Formula  Space group  System  Theory  Result
L12 ScPd3  Pm-3m  -  DFT (r2SCAN)  lightness in the CIE L*a*b* color space 81; redness (a*) -2; yellowness (b*) -10; C*ab 10
ScIn3F6  I4/m  -  DFT (r2SCAN)  energy offset between the first and second valence bands 0.98 eV
Y3Ni6Sn5  Immm  -  DFT (r2SCAN)  optical dielectric constant (real part, 633 nm) -0.57; imaginary relative permittivity (2nk) at 633 nm 14
BaSn2S3  C2/c  -  r2SCAN+rVV10  E_form -1.1 eV/atom
SrAgGe2O6  C2/c  -  DFT (r2SCAN)  average Bader volume of Ag 18.2 Å3; average Bader volume of Sr 16.7 Å3; average Bader volume of Ge 8.4 Å3; average Bader volume of O 16.8 Å3
Ba2PdO4  I4/mmm  -  DFT (r2SCAN)  visible transmittance T_vis at a film thickness of 10 nm 77 %; spectral width of the hyperbolic regime 0.84 eV; average interband contribution to Im(ε) in the 800–2500 nm range 3.6
Ca6Mg5Zn  Cmmm  -  DFT (r2SCAN)  optical reflectivity R at 450 nm 57 %; optical reflectivity R at 550 nm 63 %; optical reflectivity R at 633 nm 58 %; optical reflectivity R at 650 nm 58 %
YPd7Te2  I4/mmm  -  DFT (r2SCAN)  unscreened plasma energy of the conduction electrons 3.47 eV; minimum principal-axis bare plasma energy ħω_p,min 3.26 eV; lowest plasmon frequency 11.68 eV; localised surface plasmon Q factor (−ε1/ε2) for 633 nm light 0.07; absorptance averaged over the solar spectrum in the opaque limit 45 %; visible transmittance T_vis at a film thickness of 10 nm 24 %
In2F3  C2/m  -  r2SCAN + SOC  SOC-induced valence-band spin splitting 0.00 meV; valence-band linear Rashba/Dresselhaus spin-splitting coefficient 0.00 eV Å; CB spin splitting 0.00 meV; k-linear conduction-band spin-splitting coefficient 0.00 eV Å
Ac2SnCl2  P-3m1  -  r2SCAN+rVV10  number of 6d electrons per actinium atom in filled states 1.7; occupied Ac 6d band center relative to the valence band maximum -2.60 eV; number of 5f electrons per actinium atom in filled states 0.3; occupied Ac 5f band center relative to the valence band maximum -2.99 eV; number of 5s electrons per tin atom in filled states 1.3; occupied Sn 5s band center relative to the valence band maximum -6.14 eV
FrLa(CO3)2  C2/c  -  DFT (r2SCAN)  E_form -2.3 eV/atom
Y8Bi3SbTe4  R-3m  121Sb Mössbauer resonance  r2SCAN+rVV10  Sb isomer shift δ (vs. InSb) 1.72 mm/s; Sb Mössbauer quadrupole coupling constant e²qQ -0.69 mm/s; principal component of the electric field gradient at the antimony site 1.58 ×10²¹ V/m²; asymmetry parameter η of the Sb EFG tensor 0.00